Computed values

Ga3Al2P3As2 (space group Cm), substitutional Sn impurity at the Al site (Sn_Al) (next to 1 As and 3 P), on 1 of 6 sublattice sites
functional: DFT (LDA)
remark: doubtful: it includes the strain energy of another functional's geometry
substitutional energy: 2.11 eV

ordered Si0.5Ge0.25Sn0.25 (space group R3m), substitutional Bi impurity at the Sn site (Bi_Sn), on 1 of 7 sublattice sites
functional: DFT-PBE
substitutional energy: 0.99 eV

HgBa2CuO4 (space group P4/mmm), substitutional Cs impurity at the Ba site (Cs_Ba), on 1 of 8 sublattice sites
functional: PET-OMAD-S (machine-learned potential)
substitutional energy: 3.20 eV

LaVGe3 (space group P6_3/mmc), substitutional Ba impurity at the La site (Ba_La), on 1 of 6 sublattice sites
functional: WC
remark: doubtful: it includes the strain energy of another functional's geometry
substitutional energy: 0.77 eV

Mg2SnCdSe4 (space group P4/mmm), substitutional In impurity at the Cd site (In_Cd), on 1 of 4 sublattice sites
functional: PET-OMat-S (machine-learned potential)
substitutional energy: 0.22 eV

CaF2-type PtAl2, substitutional Sn impurity at the Al site (Sn_Al), on 1 of 16 sublattice sites
functional: PET-MAD-S 1.6 (machine-learned potential)
substitutional energy: 0.85 eV

Ga4Al2P3As3 (space group P3m1), substitutional Ge impurity at the P site (Ge_P) (site 3 of 3), on 1 of 9 sublattice sites
functional: PET-OMat-S (machine-learned potential)
substitutional energy: 1.47 eV

In3P2As (space group P-3m1), substitutional C impurity at the P site (C_P), on 1 of 8 sublattice sites
functional: DFT (LDA)
remark: doubtful: it includes the strain energy of another functional's geometry
substitutional energy: 3.74 eV

ordered Mg0.5Zn0.5O (space group Pmma), substitutional In impurity at the Zn site (In_Zn), on 1 of 8 sublattice sites
functional: optB88-vdW
remark: doubtful: it includes the strain energy of another functional's geometry
substitutional energy: 1.80 eV

Cd4ZnS3Se2 (space group Cm), substitutional Cl impurity at the S site (Cl_S) (site 1 of 3), on 1 of 9 sublattice sites
functional: MACE-MPA-0 (machine-learned potential)
substitutional energy: -0.05 eV

YScSiO5 (space group C2), substitutional Cl impurity at the O site (Cl_O) (site 3 of 10), on 1 of 20 sublattice sites
functional: DFT-PBE
remark: doubtful: it includes the strain energy of another functional's geometry
substitutional energy: 5.55 eV

YOI, substitutional N impurity at the O site (N_O) in a sheet, on 1 of 8 sublattice sites
functional: DFT-PBEsol
substitutional energy: 5.53 eV

LiCaSn (space group P-6m2), Zn substituting for Li (3-fold site), 1 in 12
functional: DFT-r2SCAN
substitutional energy: -0.03 eV

sinoite (Si2N2O), substitutional Sb impurity at the Si site (Sb_Si), on 1 of 12 sublattice sites
functional: MACE-MPA-0 (machine-learned potential)
substitutional energy: 5.83 eV

AlBN2 (space group Cm), substitutional S impurity at the N site (S_N) (site 5 of 6), on 1 of 18 sublattice sites
functional: MACE-MPA-0 (machine-learned potential)
remark: doubtful: it includes the strain energy of another functional's geometry
substitutional energy: 2.15 eV

Mg2ZnS3 (space group Immm), substitutional Au impurity at the Zn site (Au_Zn), on 1 of 5 sublattice sites
functional: DFT-PBEsol
remark: doubtful: it includes the strain energy of another functional's geometry
substitutional energy: 2.00 eV

2H-MoSe2 (space group P63/mmc), Sb substituting for Mo, 1 in 8
functional: DFT (LDA)
remark: doubtful: it includes the strain energy of another functional's geometry
substitutional energy: 4.81 eV

LiHS (space group Ama2), Pb substituting for Li, 1 in 16
functional: PET-OMat-S (machine-learned potential)
substitutional energy: 2.69 eV

β-Si3N4, substitutional O impurity at the N site (O_N) (site 1 of 2), on 1 of 24 sublattice sites
functional: DFT-PBEsol
remark: doubtful
substitutional energy: 1.09 eV

infinite-layer CaCuO2, substitutional Sr impurity at the Ca site (Sr_Ca), on 1 of 8 sublattice sites
functional: LAK
remark: doubtful: it includes the strain energy of another functional's geometry
substitutional energy: 0.36 eV

ordered InP0.5Sb0.5 (space group P3m1), substitutional Te impurity at the Sb site (Te_Sb), on 1 of 9 sublattice sites
functional: PBE+D3
remark: doubtful: it includes the strain energy of another functional's geometry
substitutional energy: -0.23 eV

ZrSnSe4 (space group P-3m1), substitutional Bi impurity at the Sn site (Bi_Sn), on 1 of 4 sublattice sites
functional: r2SCAN+D3(BJ)
substitutional energy: 1.07 eV

WAsBr, substitutional Te impurity at the As site (Te_As) in a sheet, in-plane biaxial strain ε = +2%, substitution fraction 1/12
functional: PET-OMAD-S (machine-learned potential)
substitutional energy: -0.08 eV

ordered Hf0.8Zr0.2N (space group C2/m), substitutional H impurity at the N site (H_N) (site 3 of 3), on 1 of 15 sublattice sites
functional: DFT-r2SCAN
remark: doubtful: it includes the strain energy of another functional's geometry
substitutional energy: 3.41 eV